Computed values

RPBE gives a lone Co adatom on the In-alloyed Ta(110) surface, with In in 25% of top-layer sites (remark: the same calculation in r2SCAN+rVV10 missed its lab check on metal adatoms; functionals disagree on its spin; the added element's arrangement is assumed) an adsorption energy from the free atom (negative if bound) of -4.073 eV.